DFT results

Q: What does TASK give for V_O+F near the interface of the HfO2/SiO2/Si(001) stack (model 2) (in the silicon, 0.0 Å away from interface 1 with SiO2, top (001) face) (remark: one site in one model; shallow levels aren't counted)?
A: The thermodynamically stable charge state with the Fermi level at the Si valence band maximum is 1 e and the stable charge state with the Fermi level at the conduction band minimum of Si is -1 e.

Task: estimate the HSE06 result for the La_Si point defect near the Si4O5N2/Si(001) interface (1.5 Å from interface 2 in a-Si4O5N2, coordinated by 1 N and 3 O) (remark: one site in one model; shallow levels aren't counted).
Answer: thermodynamically stable charge state with the Fermi level at the Si valence band maximum 0.00 e and stable charge state with the Fermi level at the conduction band minimum of Si -1 e

Q: What does TASK give for interstitial hydrogen near the interface between Si3N4 and Si(111) (amorphous Si3N4 layer, 3.1 Å away from interface 2, bonded to 2 silicon atom(s) when the charge is +1 and 1 when it is -1) (remark: one site in one model; shallow levels aren't counted; includes a wider rearrangement of the stack; its depth differs with its charge)?
A: The thermodynamically stable charge state with the Fermi level at the Si valence band maximum is 1 e and the stable charge state with the Fermi level at the conduction band minimum of Si is -1 e.

Task: estimate the r2SCAN result for a Si dangling bond (backed by three Si, a centre of the Pb family) with N in place of the Si near the interface of Si2N2O on Si(001) (0.9 Å into the Si from interface 1) (remark: one site in one model; shallow levels aren't counted).
Answer: thermodynamically stable charge state with the Fermi level at the Si valence band maximum 0.00 e and stable charge state with the Fermi level at the conduction band minimum of Si -1 e

Task: estimate the HISS result for a Si dangling bond (backed by two O and one Si) with Al in place of the Si near the interface of SiO2 on Si(001) (model 2) (0.9 Å into the a-SiO2 from interface 1) (remark: one site in one model; shallow levels aren't counted; the defect moves or rebonds away from this site; the carrier is trapped on other atoms nearby).
Answer: thermodynamically stable charge state with the Fermi level at the Si valence band maximum 0.00 e and stable charge state with the Fermi level at the conduction band minimum of Si -1 e